DFT results

[r2SCAN] Hf1 Li1 Mn1 Se4 in No. 74: formation enthalpy = -1.23 eV atom⁻¹
[r2SCAN+U] Mn1 O6 Sb1 V1 in No. 14: formation enthalpy = -2.03 eV atom⁻¹